Compound	Symmetry	Functional	Result
CdIn2Cl2F2	C2/m	r2SCAN+rVV10	electrons per atom (filled shells, Cd 4d) 10; band centre from the valence band top (filled shells, Cd 4d) -7.83 eV; electrons per atom (filled shells, In 5s) 1.7; band centre from the valence band top (filled shells, In 5s) -1.86 eV; electrons per atom (filled shells, In 5p) 0.7; band centre from the valence band top (filled shells, In 5p) -3.14 eV
orthorhombic UNiBaS3	No. 63	r²SCAN	hole mass (along a) 1.2 m_e; hole mass (along b) 2.0 m_e; hole mass (along c) 2.6 m_e
trigonal OsBiBaO6	No. 149	r²SCAN	magnetic moment 0.11 μB/atom
hexagonal ZrHf15	No. 187	r²SCAN	resistivity times mean free path along worst axis 15.6 ×10⁻¹⁶ Ω m²
orthorhombic TaPaTl2O8	No. 65	r2SCAN with spin–orbit coupling	r2SCAN gap with the coupling 1.95 eV
monoclinic CrH2Br6	No. 15	HSE06	computed band gap 1.58 eV
tetragonal Pd8Mn2S	No. 123	r²SCAN	states at the Fermi level per eV per atom of its element (Mn 3d) 0.17; states at the Fermi level per eV per atom of its element (Pd 4d) 0.37; states at the Fermi level per eV per atom of its element (S 3p) 0.46
tetragonal Ir2LaGeP	No. 129	r²SCAN	plasma frequency 3.78 eV; rms Fermi velocity 4.77 ×10⁵ m/s; resistivity times mean free path 16.9 ×10⁻¹⁶ Ω m²; lowest plasma frequency 2.60 eV; highest plasma frequency 4.25 eV; resistivity times mean free path along best axis 13.6 ×10⁻¹⁶ Ω m²
tetragonal ReRb2I2Br4	No. 87	HSE06	computed band gap 2.72 eV
YMn3(BO3)4	R3	r2SCAN+U	electrons per atom (filled shells, Y 4d) 1.1; band centre from the valence band top (filled shells, Y 4d) -3.98 eV; electrons per atom (filled shells, Mn 3d) 4.9; band centre from the valence band top (filled shells, Mn 3d) -3.76 eV; electrons per atom (filled shells, B 2p) 1.0; band centre from the valence band top (filled shells, B 2p) -5.51 eV
trigonal CdBiCsBr6	No. 149	r2SCAN+rVV10	distance to the next valence band 0.20 eV
Hf2Ni9Ge	P4/mmm	r²SCAN	interband ε2 (3 eV) 17; interband ε2 (5 eV) 9.4